Calculated properties

formula  space group  system  functional  remark  surface energy [J/m²]  experiment
hexagonal MnTe(11-20) surface  P6_3/mmc  8.1-Å-thick slab  SevenNet-0 (machine-learned potential)  -  0.4  -
rutile-type IrO2(110) surface  -  9.5-Å-thick slab  r²SCAN+D3(BJ)  -  2.0  -
tetragonal ScHfRu2(110) surface  P4/mmm  9.1-Å-thick slab  PBE  -  2.2  -
β-Na3SbS4(001) surface  -  14.2-Å-thick slab  PET-OMAD-S+D3(BJ) (machine-learned potential)  -  0.5  -
monoclinic GeSiO4(001) surface  P2_1  14.1-Å-thick slab  PBE+D3  doubtful: it includes the strain energy of another functional's geometry  1.5  -
HgZnO2  P3m1  (11-20) surface, 5.1 Å film  r²SCAN+D4  -  0.6  -
marcasite-type NiAs2(100) surface  -  7.0-Å-thick slab  MACE-MPA-0 (machine-learned potential)  -  1.2  -
orthorhombic Ga3P2Sb(010) surface  Imm2  6.1-Å-thick slab  r²SCAN+rVV10  doubtful: it includes the strain energy of another functional's geometry  1.0  -
rhombohedral Li3InGa(11-20) surface  R3m  9.0-Å-thick slab  PET-OMAD-S (machine-learned potential)  -  0.7  -
MnFePdSi  F-43m  (110) surface, 4.1 Å film  PW91  doubtful: it includes the strain energy of another functional's geometry  1.5  -
anhydrite (CaSO4)  -  (100) facet, 3.5-Å-thick slab  PET-OMAD-S (machine-learned potential)  -  0.4  -
trigonal Zr2CN(10-10) surface  P-3m1  11.2-Å-thick slab  PBE  -  2.3  -
trigonal MoSi3C4(11-20) surface  P3m1  6.2-Å-thick slab  MACE-MPA-0 (machine-learned potential)  -  2.4  -
trigonal Co2NiSi6(10-10) surface  P-3m1  6.5-Å-thick slab  PET-OMat-S (machine-learned potential)  -  1.7  -
tetragonal WNi(110) surface  P4/mmm  7.5-Å-thick slab  PBE  doubtful: it includes the strain energy of another functional's geometry  2.7  -
rock-salt MgO(110) surface  -  19.3-Å-thick slab  r2SCAN  -  2.5  MgO (Fm-3m): mean surface energy 1.04 J/m² (powder, heat of solution)
tetragonal TiNbC2(110) surface  P4/mmm  8.8-Å-thick slab  r2SCAN  -  1.6  -
rock-salt TiN(001) surface  Fm-3m  10.5-Å-thick slab  LDA  doubtful: it includes the strain energy of another functional's geometry  1.8  -
layered LiCoO2(11-20) surface  R-3m  7.1-Å-thick slab  PBEsol  doubtful: it includes the strain energy of another functional's geometry  2.3  -
Sn2Si3C2Ge3  R3m  (11-20) surface, 7.5 Å film  LDA  doubtful: it includes the strain energy of another functional's geometry  0.7  -
hexagonal close-packed Ru(0001) surface  -  6.4-Å-thick slab  PET-MAD-S 1.6 (machine-learned potential)  -  2.8  -
CuPt-ordered InGaAs2(11-20) surface  R3m  8.4-Å-thick slab  PBE  -  0.4  -
tetragonal NbWO4(100) surface  P-42_1m  9.9-Å-thick slab  r2SCAN  doubtful: it includes the strain energy of another functional's geometry  1.3  -
B33 ZrNi  Cmcm  (010) surface, 14.8 Å film  PET-OMAD-S (machine-learned potential)  -  1.4  -